DFT results

Ru2CoAl3 [#65] was studied in GGA-PBEsol, where its near-Fermi-level density of states (DOS, window half-width ≈ 0.2 eV) equals 0.759 states/eV per atom, its arithmetic mean of the Voigt and Reuss shear moduli equals 112.5 GPa, its Hill Young's modulus E_H equals 286.1 GPa, its Poisson's ratio ν_H in the Hill approximation equals 0.272, its polycrystalline longitudinal elastic wave velocity v_l equals 6.916 km/s and its v_t (polycrystal) equals 3.873 km/s.